Simulation summary

- TiHoGe (P4/nmm, No. 129), (001)-oriented surface: RPBE O adsorption energy (RPBE) -1.294 eV
- Sn3PbTe4 (R3m, No. 160), NM calculation: HSEsol formation enthalpy -0.32 eV per atom